Simulation summary

| Formula | System | Functional | Remark | Distance from the As atom to its nearest neighbour, Si (charge -3) [Å] | Displacement of the As atom from the lattice site (charge -3) [Å] |
|---|---|---|---|---|---|
| sinoite (disilicon dinitride oxide) | substitutional arsenic on the nitrogen site | DFT-HSE06 | this charge state isn't settled | 2.19 | 2.26 |